{"compound": "rhombohedral Pb₂CrOsO₆ (lead chromium osmium oxide)", "space_group": "R3̄", "method": "r2SCAN+U", "computed band gap [eV]": 0.77}
{"compound": "tetragonal Zn₂CoS₃ (zinc cobalt sulfide)", "space_group": "I4̄m2", "method": "HSE06", "computed band gap [eV]": 3.34}
{"compound": "cubic Mg₂RhSb (magnesium rhodium antimonide)", "space_group": "F4̄3m", "method": "HSE06", "computed band gap [eV]": 0.00}
{"compound": "InGaMoO6", "space_group": "P321", "method": "HSE06", "computed band gap [eV]": 3.39}